Calculations on HfW3Pd4Si4 (space group Pm) with SevenNet-0 (machine-learned potential) yield an E_f of -0.51 eV/atom.
Calculations on Na replacing Rb (NaRb) in orthorhombic H3 O2 Rb1 (space group Cmc2₁) (substituted fraction x = 1/6) with GGA-PBEsol yield a substitution energy of 0.39 eV.